Simulation summary

1. m-HfO2(001), bare and reconstructed, then with O replaced by 2 Cl at 2.8 per nm², recoil ejection of HfCl from the surface, E_recoil = 12.06 eV applied to HfCl as a whole, directed along the outward surface normal, 3 Hf-O and 1 Hf-Cl surface bonds, Hf 2.27 Å below the topmost atom, 1.06 nm² cell, 0 K, single trajectory: r2SCAN molecular dynamics (remark: may be off, as the trajectory didn't conserve energy well) potential energy change at 16.26 fs 1.45 eV, potential energy change at 33.76 fs 4.06 eV, potential energy change at 57.76 fs 6.11 eV, potential energy change at 88.69 fs 6.82 eV, potential energy change at 136.01 fs 8.36 eV, potential energy change at 178.01 fs 8.32 eV
2. amorphous In-Ga-Zn oxide (In:Ga:Zn = 2:1:3), O atom (bonded to 2 In and 2 Zn at 2.00 to 2.16 Å), defect-free, quenched sample 7: LAK on r2SCAN geometries (remark: such values missed their lab check; a learned potential made the glass) ¹⁷O QCC (C_Q) 2.82 MHz
3. monoclinic gallium(III) oxide, tantalum at the gallium position, S = 1/2 center of charge +1 and roughly Cs symmetry, on the Ga site coordinated by 6 O at 2.00 Å on average: HSE (remark: sensitive to the k-mesh) net unpaired spin on all gallium atoms combined 0.05 electrons, net unpaired spin on all oxygen atoms combined 0.22 electrons, net unpaired spin on all tantalum atoms combined 0.72 electrons
4. Si(111) slab with every first-layer Si singly terminated by Cl, surface Si atom (bonded to 3 Si, and to F of the adsorbate; 5.4 Å below the adsorbate-free surface's top heavy atom) beside reacted F2 (split into 2 × F (on Si)), 0.87 nm⁻² coverage: r2SCAN+rVV10 (remark: other products may be lower) minimum Si–Si bond length 2.33 Å, maximum bond distance r_max(Si–Si) 2.34 Å, Si–F bond length to the adsorbate 1.64 Å